Computed values

Crystal, System, Method, Remark, log10 of the reaction rate per free site (s⁻¹) from the gas phase at 1 Torr and 300 °C, log10 of the reaction rate per free site (s⁻¹) from the gas phase at 1 Torr and 400 °C, log10 of the first-order rate constant in s⁻¹ for barrier crossing from the adsorbed state at 100 °C, log10 of the first-order rate constant in s⁻¹ for barrier crossing from the adsorbed state at 200 °C, log10 of the first-order rate constant in s⁻¹ for barrier crossing from the adsorbed state at 300 °C, log10 of the first-order rate constant in s⁻¹ for barrier crossing from the adsorbed state at 400 °C
OH-terminated α-cristobalite SiO₂(101) with 4.9 OH nm⁻² as single silanols, "reaction Zr-O-H* + TiCl4 → Zr-O-TiCl3* + HCl (next cycle's ligand exchange; following O-H* + ZrCl4 → O-ZrCl3* + HCl and then O-ZrCl3* + H2O → O-ZrCl2(OH)* + HCl and then O-ZrCl2(OH)* + H2O → O-ZrCl(OH)2* + HCl and then O-ZrCl(OH)2* + H2O → O-Zr(OH)3* + HCl; the grafted Zr is bonded to one O and one OH of the surface), calculated in a cell of 1.63 square nanometers", transition-state theory on RPBE//r2SCAN+rVV10, r2SCAN+rVV10 missed its lab check on barriers; other bonds change too, -5.5, -4.5, -0.7, 2.1, 3.9, 5.2